Compound	Symmetry	Method	Remark	Result
SnAu2Y2	Immm, #71	r2SCAN+rVV10	-	cell volume per atom 23.3 Å3/atom
ZnYSi	I41md, #109	SevenNet-l3i5 (machine-learned potential)	-	incompressibility 85 GPa
CuAu3	Pm-3m, #221	r²SCAN	doubtful	density of states within about 0.2 eV of the Fermi energy 0.319 states/eV per atom
Li3Cs3As2	R-3m, #166	MACE-MPA-0 (machine-learned potential)	-	stiffness matrix element C44 9.95 GPa; Poisson's ratio (Hill) 0.309; longitudinal sound speed in the polycrystalline material 2.643 km/s; polycrystalline transverse sound velocity 1.389 km/s; θD from the mean sound velocity 141.8 K
HfTa2SiC4	P3m1, #156	MACE-MPA-0 (machine-learned potential)	-	cell volume per atom 13.7 Å3/atom
CdSc2O4	P-42m	PBEsol	-	formation energy -2.61 eV/atom
NbMn4In	F-43m	r²SCAN	-	formation energy 0.07 eV/atom
GaIr2Ta	I4/mmm, #139	PBEsol	without LO-TO splitting	highest-frequency Γ mode without LO–TO splitting 206 cm-1
ZnCd6S7	R3m, #160	Stillinger-Weber (force field)	without LO-TO splitting	highest-frequency Γ mode without LO–TO splitting 441 cm-1
SnGeTe2	Cm	HSE06	-	calculated Eg (direct) 0.497 eV
vanadium tetraphosphide (VP4)	C2/c, #15	PET-OMat-S (machine-learned potential)	-	cell volume per atom 15.8 Å3/atom
Bi2Ba2O2S3	C2/m, #12	MACE-MPA-0 (machine-learned potential)	without LO-TO splitting	highest-frequency Γ mode without LO–TO splitting 575 cm-1
Ga4ScN5	I4/m, #87	r²SCAN	-	electron band mass 0.30 m0
Ti3MoSi2	P-3m1	r²SCAN	-	density of states within about 0.2 eV of the Fermi energy 0.657 states/eV per atom; orientationally averaged unscreened plasma frequency 3.444 eV; in-plane Drude plasma frequency 3.069 eV; free-carrier plasma energy in the c direction 4.093 eV; direction-averaged ρλ 13.87 10⁻¹⁶ Ω m²; ρ0λ within the basal plane 16.13 10⁻¹⁶ Ω m²
RuPt2	Immm	optB86b-vdW	-	density of states within about 0.2 eV of the Fermi energy 1.591 states/eV per atom; mean Fermi speed 3.430 10⁵ m/s
In4SiGe3O14	P1	r2SCAN+D3(BJ)	doubtful: the cell isn't fully relaxed	formation energy -2.03 eV/atom